DFT results

When diffusion of the pair of substitutional As and a vacancy on Si sites along the Σ11 (113)[1-10] symmetric tilt grain boundary in fluorite NiSi2 is calculated with r2SCAN meta-GGA (remark: not checked against measurements), the defect segregation energy with respect to bulk NiSi₂ (negative = bound) is -0.80 eV.